Computed values

## PdNi7Si8 (space group Cm)
PBEsol results
enthalpy of formation: -0.58 eV atom⁻¹

## Pt2Co2GeSi3 (space group Pm)
MACE-MPA-0 (machine-learned potential) results
enthalpy of formation: -0.54 eV atom⁻¹